Task: estimate the LDA result for La₄Rh₄PbSi₃ [I4mm].
Answer: average DOS within approximately ±0.4 eV of the Fermi level 0.922 states/eV per atom

Q: What does SCAN+rVV10 give for Fe₂Pt₂Ga [C2/m] (remark: doubtful: it relaxed to a cell whose proportions differ from the given one's by over 8%)?
A: The average DOS within approximately ±0.4 eV of the Fermi level is 0.575 states/eV per atom, the spin polarization P close to the Fermi level is -40.53 % and the max. atomic spin moment ms is 3.055 μB.

Q: What does r2SCAN give for Si₃Sb₄ [Fd3̄m]?
A: The average DOS within approximately ±0.4 eV of the Fermi level is 0.577 states/eV per atom.

Q: What does LDA give for Sr₃YSi₄ [Cm]?
A: The average DOS within approximately ±0.4 eV of the Fermi level is 0.541 states/eV per atom and the mixing enthalpy with respect to Cmcm YSi and Cmcm SrSi is 68.28 meV atom⁻¹.

Task: estimate the HSE03 result for Ti₄Ta₄SiGe₃ [Amm2] (on the lattice of Zr4Ta4SiGe3).
Answer: average DOS within approximately ±0.4 eV of the Fermi level 0.505 states/eV per atom

Q: What does r2SCAN+rVV10 give for AuCu [Pmma]?
A: The average DOS within approximately ±0.4 eV of the Fermi level is 0.305 states/eV per atom.

Q: What does HSE06 give for NbWSi [Pnma]?
A: The average DOS within approximately ±0.4 eV of the Fermi level is 0.479 states/eV per atom, the isotropic shear modulus μ (Hill approximation) is 115.1 GPa, the Young's modulus (Voigt–Reuss–Hill average) is 298.8 GPa, the isotropic Poisson ratio (VRH) is 0.298, the aggregate compressional wave velocity VP is 6.041 km s⁻¹ and the shear sound speed (polycrystalline) is 3.240 km s⁻¹.

Task: estimate the r2SCAN result for Nb₈AsP₇ [Cmm2] (+0.8% biaxial strain in the (010) plane).
Answer: average DOS within approximately ±0.4 eV of the Fermi level 0.235 states/eV per atom, strain energy 2.032 meV atom⁻¹ and average in-plane normal stress (+ tensile, − compressive) 2.460 GPa